[r²SCAN+rVV10//rev-vdW-DF2] loss of one H atom from adsorbed CH₃CH(CH₃)OH to the Ir(111) surface, leaving CH₃CH(CH₃)O* and H*, at a CH₂CHCH₂ precoverage of 2.9 per nm², 1.03 nm² cell (remark: the same calculation in rev-vdW-DF2 missed its lab check on clean surfaces' barriers; the layer rearranges into a higher form than its reference, and a lower one may exist): ETS − EIS, with the adsorbed reactant as initial state = 0.55 eV
[r²SCAN+rVV10//rev-vdW-DF2] *SiF₃ → *SiF₂ + *F over Rh(100) (remark: the same calculation in rev-vdW-DF2 missed its lab check): ETS − EIS, with the adsorbed reactant as initial state = 1.13 eV
[rev-vdW-DF2] loss of one F atom from adsorbed MoOF₄ to the Mo(110) surface, leaving MoOF₃* and F*, at a CH₃ precoverage of 7.1 per nm², 1.12 nm² cell (remark: this method missed its lab check on clean surfaces' barriers; the layer rearranges into a higher form than its reference, and a lower one may exist; the barrier may be too high, as the path starts above the reactants' lowest state): ETS − EIS, with the adsorbed reactant as initial state = 0.44 eV
[rev-vdW-DF2] the reaction Ru(PhEt)(chd)* → Ru(cyclo[C(CH2CH2)CHCHCHCHCH])(chd)* + H* on Ru(10-15) precovered with 5.9 CO per nm², 1.69 nm² cell, PhEt: ethylbenzene, chd: 1,3-cyclohexadiene (remark: this method missed its lab check on clean surfaces' barriers; a bond is so stretched that an adsorbate may be little more than its pieces; an adsorbate's ring lies on the surface, and has nearly left its metal): ETS − EIS, with the adsorbed reactant as initial state = 0.82 eV
[rev-vdW-DF2] decomposition of chemisorbed or physisorbed SiClF₃ to surface-bound SiClF₂ and F on Co/Si-terminated CoSi₂(110) (remark: this method missed its lab check; DFT didn't follow the whole path): ETS − EIS, with the adsorbed reactant as initial state = 0.86 eV, transition-state energy relative to the gas-phase reactant = 0.58 eV
[optB88-vdW//rev-vdW-DF2] elementary step AlHBr₂* → AlBr₂* + H* on D0₂₃-type ZrAl₃(110) with Al termination (remark: the same calculation in rev-vdW-DF2 missed its lab check): ETS − EIS, with the adsorbed reactant as initial state = 0.32 eV, transition-state energy relative to the gas-phase reactant = -1.96 eV
[optB88-vdW//rev-vdW-DF2] the reaction Ni(tmeda)Cl* → Ni(tmeda)* + Cl* on Al-terminated NiAl(100), tmeda: tetramethylethylenediamine (remark: the same calculation in rev-vdW-DF2 missed its lab check): ETS − EIS, with the adsorbed reactant as initial state = 0.16 eV
[optB88-vdW//rev-vdW-DF2] the reaction P(CH3)2* → PCH3* + CH3* on Al/Cu-terminated θ-CuAl2(101) (remark: the same calculation in rev-vdW-DF2 missed its lab check; the surface itself rearranges): ETS − EIS, with the adsorbed reactant as initial state = 1.54 eV
[rev-vdW-DF2] OH* → H* + O* on Al-terminated Ni₂Al₃(101̄1) (remark: this method missed its lab check): ETS − EIS, with the adsorbed reactant as initial state = 0.83 eV
[rev-vdW-DF2] the reaction CH3CCHCCH2* → CH2CCHCCH2* + H* on Al-terminated RuAl(100) precovered with 7.4 Al per nm², 1.07 nm² cell (remark: this method missed its lab check on clean surfaces' barriers): ETS − EIS, with the adsorbed reactant as initial state = 1.27 eV, reverse activation barrier from the separately adsorbed products = 1.17 eV, ΔEa,app (covered − clean), with gas-phase reference states = -0.48 eV
[rev-vdW-DF2] decomposition of MoF₆* into MoF₅* and F* over the Mo/Si-terminated (110) facet of MoSi₂ in its tetragonal phase (remark: this method missed its lab check; DFT didn't follow the whole path): ETS − EIS, with the adsorbed reactant as initial state = 0.18 eV, transition-state energy relative to the gas-phase reactant = -1.76 eV
[r²SCAN+rVV10//rev-vdW-DF2] the reaction cyclo[CH2CH2CH2CH2CH2CH]* → cyclo[CH2CH2CH2CH2CHCH]* + H* on Si/Ti-terminated Ti5Si3(0001) (remark: the same calculation in rev-vdW-DF2 missed its lab check; run without spin, with rev-vdW-DF2's change with spin added; the program warned about an electronic state): ETS − EIS, with the adsorbed reactant as initial state = 1.09 eV